Simulation summary

Task: estimate the PET-OMat-S (machine-learned potential) result for Mn2SiGe [P21].
Answer: volume per atom 13 A^3/atom

Q: What does DFT-LDA give for a (101)-oriented surface of FeMo₂Ta₃ [P4/mmm] (9.0 Å thick)?
A: The magnetic moment is 0.1 μB/atom.

Task: estimate the HSE06 hybrid DFT result for germanium-site antimony (Sb_{Ge}) in Ni₄La₂GeP₃ [P-4m2] (on 1 of 4 sublattice sites).
Answer: N(E) within ~0.4 eV of E_F 0.379 states/eV per atom

Q: What does vdW-DF3-opt1 give for a 2D sheet of TcAg₂I₆ [R-3] (2 ML)?
A: The E_vac − E_F is 5.6 eV.

Q: What does EAM (force field) give for Co2Ag2Cu3 [C2/m] (remark: doubtful: it relaxed to a cell whose proportions differ from the given one's by over 8%; without LO-TO splitting)?
A: The highest optical phonon frequency at Γ is 239 1/cm.

Q: What does DFT (PBEsol) give for a (001)-oriented surface of tetratantalum hafnium pentacarbide [I4/m] (6.7 Å thick) (remark: doubtful)?
A: The N(E) within ~0.2 eV of E_F is 0.303 states/eV per atom.

Task: estimate the HSE06 hybrid DFT result for copper-site platinum (Pt_{Cu}) in CuRh₂Zr [P4/mmm] (on 1 of 8 sublattice sites) (remark: doubtful).
Answer: N(E) within ~0.4 eV of E_F 0.538 states/eV per atom

Q: What does DSH give for magnesium-site lead (Pb_{Mg}) in UMgBa₂O₆ [Fm-3m] (on 1 of 4 sublattice sites)?
A: The calculated occupied-unoccupied gap is 3.283 eV.

Task: estimate the optB86b-vdW result for bismuth-site silicon (Si_{Bi}) in GeBi₂Te₄ [R-3m] (on 1 of 8 sublattice sites) (remark: doubtful: it includes the strain energy of another functional's geometry).
Answer: energy of substitution 1.1 eV

Task: estimate the HSE06 hybrid DFT result for a (100)-oriented surface of ZnPd₆Si [I4/mmm] (6.1 Å thick) (remark: doubtful).
Answer: N(E) within ~0.2 eV of E_F 0.484 states/eV per atom

Q: What does BEEF-vdW give for a (001)-oriented surface of Sn₂AuLi₂ [I4₁/amd] (19.6 Å thick) (remark: doubtful)?
A: The N(E) within ~0.2 eV of E_F is 0.382 states/eV per atom.

Task: estimate the HSE03 result for PtPdAg14 [Amm2].
Answer: N(E) within ~0.4 eV of E_F 0.265 states/eV per atom